Calculated properties

When a surface Ru atom (bonded to 9 Ru, and to Si of the adsorbate; 1.2 Å below the adsorbate-free surface's top heavy atom) beside intact adsorbed SiF2 on Ru(0001), with a quarter layer of O in hcp hollows (2×2) (coverage 0.99 per nm²) is calculated with RPBE ΔSCF on r2SCAN+rVV10 geometries (remark: its lab check passed, but had no case like this; a bond of the surface opens), the Ru 3d5/2 core-level binding energy (CLBE, Fermi-level reference, aligned to one measured peak) is 279.72 eV and the Ru 3d5/2 binding energy shift relative to the substrate peak is -0.27 eV.
We ran HSE06 hybrid DFT on a single oxygen vacancy flanked by 2 N that substitute for 2 O, near the interface of amorphous HfO2 on amorphous InGa3Zn2O8 (0.2 angstroms inside the HfO2 (amorphous) from interface 1) (remark: one site in one model; includes a wider rearrangement of the stack; the defect moves or rebonds away from this site; a nearby site is lower; a lower state of another sort isn't counted; this method missed its lab check) and found that its ε(+5/+3) − E_VBM, a-InGa3Zn2O8 is 1.29 eV.
When (Y,W)-codoped HfO2 in the non-polar Pbcn phase, with Y on 6.25% and W on 3.12% of cation sites (stress-free, Hf29Y2WO64 SQS supercell, one configuration) is calculated with r2SCAN+rVV10 (remark: not checked against measurements), the min(a_pc, b_pc, c_pc) is 4.921 angstrom, the intermediate edge length of the pseudocubic cell is 5.214 angstrom and the long-axis lattice parameter of the pseudocubic cell is 5.722 angstrom.
We ran HSE06 on r2SCAN geometries on Ga-site Ni at the 30° As-core Shockley partial in cubic GaAs (F-43m) (Burgers vector 1/6⟨112⟩, line along ⟨110⟩, glide plane (111), core structure: glide set, with its core atoms paired along the line, one defect per 16.0 Å of line) (remark: the same calculation in r2SCAN missed its lab check in Si) and found that its binding energy to the dislocation in charge state 0 (positive = attractive) is 0.54 eV.